First-principles data

## zinc-blende gallium arsenide, point defect W_Ga, defect charge +1, spin magnetic moment 2 μB
GGA-PBEsol results
W-As bond length (4 nearest As atoms): 2.44 Å
W–As bond-stretching stiffness for each of the 4 As atoms closest to W: 10.2 eV/Å²

## cubic boron arsenide, point defect W_B, net charge -1, off-centre W in the optimised geometry, akin to an interstitial with an adjacent vacancy
GGA-PBEsol results
remark: rough, as its electronic state depends on the k-points
distance r(W–As) to the 7th nearest As (counting atoms neighbouring W or its site before relaxation): 3.98 Å